Formula; Space group; System; Theory; Cell parameter a [Å]; c lattice constant [Å]; Average distance from the impurity site to the 6 nearest atoms [Å]; Change in cell volume per atom [%]
ordered W₀.₅Mo₀.₅S₂; P6̄m2, no. 187; Bi_{W} center, site fraction 1/4; PBE+D3(BJ); 3.258; 11.92; 2.620; 5.326